gas-phase DI channel e⁻ + SI2 → 2e⁻ + SI⁺ + I; CCSD(T)//ωB97X-D3(BJ) (remark: not checked against measurements); thermochemical threshold energy at 0 K 10.52 eV
process that consumes IrH(PF3)4(g) and 2 O2(g) and evolves 4 POF3(g) and 1/2 H2(g) per atom of solid iridium deposited; rev-vdW-DF2 (remark: this method missed its lab check, putting depositions too far uphill); electronic reaction energy -9.08 eV; reaction free energy with each gas at 1 bar (200 °C) -9.91 eV; reaction free energy with each gas at 1 bar (300 °C) -10.07 eV; reaction free energy with each gas at 1 bar (400 °C) -10.22 eV
crystalline ZnCl2 in Pna21, etch reaction ZnCl2(s) + H(Me2amd)(g) → ZnCl(Me2amd)(g) + HCl(g) (Me2amd = N,N'-dimethylacetamidinate); HSE06-D3(BJ)//r2SCAN+rVV10 (remark: only r2SCAN+rVV10 has a lab check's verdict); overall reaction energy per atom removed 2.12 eV
*CF3C(O)CO → *CC(CF3)O + *O over Rh(211); harmonic transition-state theory on optB88-vdW//rev-vdW-DF2 (remark: the same calculation in rev-vdW-DF2 missed its lab check on barriers); log10 of the forward rate constant in s⁻¹ (200 °C) 5.1; log10 of the forward rate constant in s⁻¹ (300 °C) 6.4; log10 of the forward rate constant in s⁻¹ (400 °C) 7.4; log10 of the backward rate constant in s⁻¹ (300 °C, per site at unit coverages) 2.3
non-crystalline HfO2 layer over a non-crystalline InGaZnO4 underlayer, model's only O atom bonded to two Hf and two In in the amorphous HfO2 in a stack; PBEsol on HSE06 geometries (remark: atoms' shifts narrowly missed their lab check; one small model of the interface; the band offset between the layers probably has the wrong sign); initial-state O 1s binding-energy shift (relative to the mean line inside the amorphous InGaZnO4) -0.12 eV
aqueous-phase reaction between CH3C(O)OOH and Si(OH)3(SiH3) forming CH3COOH and Si(OH)3(OSiH3), undissociated solutes at 1 mol L⁻¹ in pure water, no explicit solvent molecules; PBE0-D3(BJ)/SMD//B3LYP-D4 (remark: checked against only a few measurements); Gibbs energy of reaction at 25 °C -522.1 kJ/mol
Ir adatom on freestanding h-BN monolayer with one missing hexagonal ring (six atoms), adsorbed state, relaxed; r2SCAN+rVV10 (remark: this method missed its lab check); distance from the sheet's mid-plane 0.00 Å
amorphous SiO2 with 4.1 OH per nm², tetrakis(tert-butoxo)hafnium adsorbed on a full inhibitor layer of butylphosphonic acid (bound by BuPO3H2 + OH* → PC4H10O3* + H2O; 3.4 per nm²), 1.45 nm² cell, gas at 10 Pa; transition-state theory on r2SCAN+rVV10 (remark: not checked against measurements; crowded by its periodic images; one patch of a glass that a learned potential made; the slab has a lower form; with estimated vibrations); log10 of the equilibrium fractional coverage by the intact molecule, ignoring reactions (250 °C) -8.7
gas-phase proton-transfer reaction Ga(CH3)3 + HI → Ga(CH3)2I + CH4; ωB97X-D3(BJ); Ga-C distance (reacting bond in the first reactant) 1.97 Å; Ga-C Mayer bond order (reacting bond in the first reactant) 1.03; Hirshfeld charge on the Ga in the first reactant 0.52 e; H-I distance (reacting bond in the second reactant) 1.61 Å; H-I Mayer bond order (reacting bond in the second reactant) 0.99
aqueous-phase scission of the germanium–silicon bond in Ge(SiH3)(OH)2-SiH3 (a molecular model for SiGe) by the F⁻ ion, 6 extra explicit H2O, [etchant] = 1 M, direct route, no adduct; PBE0-D3(BJ)/SMD//B3LYP-D4 (remark: this method missed its lab check; the change with temperature is unreliable; ωB97M-V's barriers for Ge and SiGe are far above those from measured etch rates); log10 of the Eyring rate per bond in s⁻¹ (80 °C, 1 mol/L of etchant) -6.7
TaRuB in Pmma, r²SCAN geometry, b < c < a setting; HSE06 + Boltzmann transport with a constant mean free path (remark: not checked against measurements); transverse orbital magnetoresistance Δρ/ρ (averaged over three axes, with field times mean free path at 100 T nm) 2.2 %; transverse orbital magnetoresistance Δρ/ρ (averaged over three axes, with field times mean free path at 1000 T nm) 66 %; longitudinal orbital magnetoresistance Δρ/ρ (averaged over three axes, with field times mean free path at 100 T nm) 0.91 %; longitudinal orbital magnetoresistance Δρ/ρ (averaged over three axes, with field times mean free path at 1000 T nm) 13 %
gas-phase reaction Al(N(CH3)2)2(EtCp) → AlH(N(CH3)2)(EtCp) + CH3NCH2; ωB97M-V//PBE0-D3(BJ) (remark: this method missed its lab check on main-group barriers); activation enthalpy at 298 K (one step) 182.0 kJ/mol